According to r2SCAN, a neutral Zn vacancy (V$_{\mathrm{Zn}}$) in SrZn$_2$F$_6$ (strontium zinc fluoride) (space group C2/m) (36-atom simulation cell) (remark: doubtful) has a net spin moment of the cell of 2 μB.
According to r2SCAN+rVV10, CaHOF (space group Pmn21) has a volume of 12.0 Å³ per atom.
At the PBEsol level, In$_4$N$_3$As (space group P3m1) shows a volume of 18.1 Å³ per atom.
At the HSE06 level, the (311) face of alpha-Li$_2$O (thickness t = 18.0 Å) shows a surface energy of 1.57 J/m².
According to PBEsol, a neutral Pd vacancy (V$_{\mathrm{Pd}}$) in Rh$_3$Pd intermetallic (space group I4/mmm) (supercell of 32 atoms, under palladium-rich conditions) (remark: doubtful) has a formation energy of 1.81 eV.
According to r2SCAN, Si-site Ga (Ga$_{\mathrm{Si}}$) (site 2 of 2) in Sn$_3$Si$_3$N$_8$ (space group C2) (1 out of 6) has a substitution energy of 2.24 eV.
At the LAK level, the (001) face of Pb$_3$SeTe$_2$ (space group Immm) (thickness t = 13.4 Å) shows a computed smallest direct gap of 1.056 eV.
At the r2SCAN level, the (001) face of ZrCrB (zirconium chromium boride) (space group P4/nmm) (thickness t = 13.4 Å) shows a work function of 3.65 eV.